According to transition-state theory on RPBE-D3(0) on r2SCAN+rVV10 geometries, one carbon atom on suspended monolayer 1H-WSe2 with a single top-side selenium vacancy (remark: not checked against measurements; bonds of the sheet break open; only between two bound sites, not for getting free; rough, by a factor of ten or more; no tunnelling) has a log10 of the rate of crossing the barrier through the sheet in s⁻¹, from where it lands from above, 25 °C of -68.7 and a log10 of the rate of crossing the barrier through the sheet in s⁻¹, from where it lands from above, 400 °C of -23.1.

At the transition-state theory on r2SCAN+rVV10 level, an isolated nitrogen atom on freestanding graphene with a one-ring, six-atom nanopore whose 6 rim carbons are replaced by oxygen (remark: not checked against measurements; bonds of the sheet break open; only between two bound sites, not for getting free; leaving the opening costs more; rough, by a factor of ten or more; no tunnelling) shows a log₁₀ of the rate in s⁻¹ of crossing the membrane's permeation barrier from the landing site (T = 25 °C) of 5.6, a log₁₀ of the TST pre-exponential factor in s⁻¹ for through-sheet crossing from the landing site, 25 °C of 13.1, a log₁₀ of the rate in s⁻¹ of crossing the membrane's permeation barrier from the landing site (T = 400 °C) of 9.8 and a log₁₀ of the TST pre-exponential factor in s⁻¹ for through-sheet crossing from the landing site, 400 °C of 13.1.

At the transition-state theory on RPBE-D3(0) on r2SCAN+rVV10 geometries level, one P atom on free-standing monolayer 1H-WSe2 with two Se vacancies, one in each face and as close as they can be (remark: not checked against measurements; bonds of the sheet break open; only between two bound sites, not for getting free; leaving the opening costs more; rough, by a factor of ten or more; no tunnelling) shows a log₁₀ of the rate in s⁻¹ of crossing the membrane's permeation barrier from the landing site (T = 25 °C) of -9.6 and a log₁₀ of the rate in s⁻¹ of crossing the membrane's permeation barrier from the landing site (T = 400 °C) of 2.9.